{"compound": "orthorhombic indium monoselenide (InSe)", "space_group": "Pnnm", "method": "r²SCAN", "onset of the high-absorption region (α ≥ 10/μm) [eV]": 1.891, "power reflection coefficient at 589 nm [%]": 35.69, "RI at 589 nm": 3.851, "optical constant k at λ = 589 nm": 0.648, "RI at 193 nm": 1.592, "optical constant k at λ = 193 nm": 2.065}
{"compound": "triclinic GeHfO₈Zr₂", "space_group": "P1̄", "system": "m/n superlattice, m = 2, n = 2", "method": "HLE17", "onset of the high-absorption region (α ≥ 10/μm) [eV]": 4.624, "power reflection coefficient at 589 nm [%]": 13.99, "RI at 589 nm": 2.195, "optical constant k at λ = 589 nm": 0.000, "RI at 193 nm": 2.675, "optical constant k at λ = 193 nm": 0.978}
{"compound": "ScN", "space_group": "P42/mnm", "expt.": "ScN (Fm-3m): refractive index = 2.46", "method": "r²SCAN", "onset of the high-absorption region (α ≥ 10/μm) [eV]": 3.516, "power reflection coefficient at 589 nm [%]": 19.92, "RI at 589 nm": 2.612, "optical constant k at λ = 589 nm": 0.000, "RI at 193 nm": 2.385, "optical constant k at λ = 193 nm": 1.848}
{"compound": "monoclinic ordered Cs₀.₅Rb₀.₅CN", "space_group": "Pm", "system": "m/n superlattice, m = 1, n = 1", "method": "r²SCAN", "onset of the high-absorption region (α ≥ 10/μm) [eV]": 6.333, "power reflection coefficient at 589 nm [%]": 5.770, "RI at 589 nm": 1.632, "optical constant k at λ = 589 nm": 0.000, "RI at 193 nm": 2.144, "optical constant k at λ = 193 nm": 0.218}
{"compound": "Al2SbAs", "space_group": "Cmmm", "system": "1 + 1 superlattice", "method": "r2SCAN+D4", "onset of the high-absorption region (α ≥ 10/μm) [eV]": 2.784, "power reflection coefficient at 589 nm [%]": 30.54, "RI at 589 nm": 3.469, "optical constant k at λ = 589 nm": 0.068, "RI at 193 nm": 1.171, "optical constant k at λ = 193 nm": 2.613}
{"compound": "monoclinic C₃N₆Sc₂", "space_group": "C2/m", "method": "PBEsol", "onset of the high-absorption region (α ≥ 10/μm) [eV]": 3.110, "power reflection coefficient at 589 nm [%]": 25.56, "RI at 589 nm": 3.034, "optical constant k at λ = 589 nm": 0.175, "RI at 193 nm": 1.579, "optical constant k at λ = 193 nm": 1.154}
{"compound": "cubic calcium titanium oxide", "expt.": "CaTiO3 (perovskite, optically isometric): refractive index = 2.38 (at 589 nm, stabilised by a few per cent calcium aluminate in solid solution)", "method": "HSE06", "onset of the high-absorption region (α ≥ 10/μm) [eV]": 4.226, "power reflection coefficient at 589 nm [%]": 14.09, "RI at 589 nm": 2.202, "optical constant k at λ = 589 nm": 0.000, "RI at 193 nm": 2.376}
{"compound": "NaLiSc2S4", "space_group": "P3m1", "system": "1 + 1 superlattice", "method": "revM11", "onset of the high-absorption region (α ≥ 10/μm) [eV]": 8.769, "power reflection coefficient at 589 nm [%]": 9.994, "RI at 589 nm": 1.925, "optical constant k at λ = 589 nm": 0.000, "RI at 193 nm": 2.179, "optical constant k at λ = 193 nm": 0.000}